We ran DFT (r2SCAN) on SrNiGeN (P4/nmm) and found that its V/N is 16.3 Å3/atom.
When C13H21Cl2Ir (P-1) is calculated with hybrid DFT (HSE06), the calculated minimum direct band gap is 3.84 eV, the calculated band gap with SOC is 3.68 eV and the calculated direct band gap with SOC is 3.69 eV.
When InGa6 (P4/nbm) is calculated with DFT (r2SCAN), the resistivity × MFP, worst axis is 12.3 ×10⁻¹⁶ Ω m².
We ran r2SCAN+rVV10 on C18H38N4O8 (P-1) and found that its electron effective mass m_n* (density of states) is 4.7 mₑ, its effective conduction band density of states (300 K) is 2.6e+20 cm^-3, its gap to the next-higher conduction band is 0.02 eV, its effective mass of a hole (m*_h) is 9.0 mₑ, its DOS effective mass m*_DOS (holes) is 12 mₑ and its N_V (300 K) is 1e+21 cm^-3.
When Ca2Au2Sn (Immm) is calculated with DFT (r2SCAN), the PDOS(E_F) of calcium 3d orbitals per eV per atom of Ca is 0.23, the PDOS(E_F) of gold 5d orbitals per eV per atom of Au is 0.052, the PDOS(E_F) of tin 5s orbitals per eV per atom of Sn is 0.028 and the PDOS(E_F) of tin 5p orbitals per eV per atom of Sn is 0.37.
When Sr2Cu2NpS5 (C2/m) is calculated with r2SCAN shifted to the HSE06 gap, the calculated energy difference ΔE (absorption onset minus band gap) is 0.33 eV, the photon energy hν at the 10 per micron onset of direct absorption is 2.14 eV, the absorption coefficient at 589 nm from direct transitions is 7.0 per μm and the η_max of an ideal 0.5 μm thick solar cell (direct transitions only) is 19.1 %.
We ran r2SCAN+rVV10 shifted to the HSE06 gap on Ba2AlS4 (P-1) and found that its refractive index extrapolated to infinite wavelength is 2.12, its optical permittivity ε_opt is 4.50, its optical constant n at 589 nm is 2.19, its birefringence in the long-wavelength limit is 0.062, its birefringence at 589 nm is 0.065 and its Abbe number is 21.
When Rb3TcF8 (P63mc) is calculated with DFT (r2SCAN), the mean Bader atomic volume of rubidium is 25.4 Å3, the mean Bader atomic volume of technetium is 9.3 Å3 and the mean Bader atomic volume of fluorine is 15.0 Å3.